DFT results

formula & symmetry & system & functional & remark & result \\
\hline
bare monoclinic HfO2(-111) & - & surface Hf atom (bonded to 6 O, and to F of the adsorbate; 1.3 Å below the adsorbate-free surface's top heavy atom) beside reacted HF (split into F (on Hf) and H (on O)), coverage 0.76 per nm² & r2SCAN on r2SCAN+rVV10 geometries & other products may be lower & Bader charge of Hf (ground state) 2.67 e; Bader charge of Hf (with the core hole, counting its charge) 2.83 e \\
α-cristobalite SiO2(101) surface with 4.9 single silanol groups per nm² & - & Hf atom (in Cl2H3HfN2; bonded to 2 N and 2 Cl, and to 2 O of the surface) of the adsorbed product of the step O-HfCl3* + N2H4 → O-HfCl2(NHNH2)* + HCl (earlier: HfCl4 binds at O-H and loses Cl as HCl), coverage = 0.61/nm2 & r2SCAN on r2SCAN+rVV10 geometries & the product may have lower forms & Bader charge of Hf (ground state) 2.48 e; Bader charge of Hf (with the core hole, counting its charge) 2.55 e; adsorbate's gain of Bader electrons with the core hole (which overstates the charge transfer) 0.29 \\
HZO & Pc & defect pair of H in an interstitial position and Al incorporated on the Zr sublattice, polar orthorhombic phase, Hf and Zr in alternate (001) planes, charge -2, atom: Hf with 1 H at 1.99 Å and 7 O at 2.03 to 2.36 Å, 2.0 Å from the defect & r2SCAN & - & Bader charge of Hf (ground state) 2.58 e; change in the Bader charge of Hf (from the perfect crystal) -0.08 e \\
pristine β-Si3N4(10-10) & - & Hf atom (in Cl2Hf; bonded to 2 Cl, and to 3 N of the surface) of reacted HfCl4 (split into Cl2Hf (on N and Si) and 2 × Cl (on Si)), coverage = 0.76/nm2 & r2SCAN on r2SCAN+rVV10 geometries & other products may be lower & Bader charge of Hf (ground state) 2.32 e \\